Compound, Space group, Functional, E_form [eV atom⁻¹]
InAlSn3N4, Pc, r2SCAN+rVV10, -0.3
monoclinic Ga2TaO3, P2, r2SCAN, -2.0